First-principles data

At the GGA-PBEsol level, the gallium vanadium carbide GaVC2 (Cm) (+3% biaxial strain in the (001) plane) shows a maximum distance from Ga to its first-shell neighbors of 2.105 angstrom and a perpendicular strain ε_⊥ along the (001) normal of -2.845 %.
At the SevenNet-0 (machine-learned potential) level, the titanium tantalum oxide TiTaO4 (Cmmm) (+0.5% biaxial strain in the (100) plane) shows an atomic volume of 11.5 Å³/atom.
According to GGA-PBE, lutetium oxide chloride (P4/nmm) has a crystal density of 6.550 g/cm^3, an average nearest-neighbor distance ⟨d_NN⟩ of 2.447 angstrom, a length of lattice vector a of 3.701 angstrom, a c-axis lattice parameter of 8.381 angstrom and a ⟨d_NN⟩ (Lu site, 4-fold coordination) of 2.162 angstrom.
At the GGA-PBEsol level, ordered LiTa0.5Nb0.5O3 (Amm2) shows a bulk modulus of 74 GPa.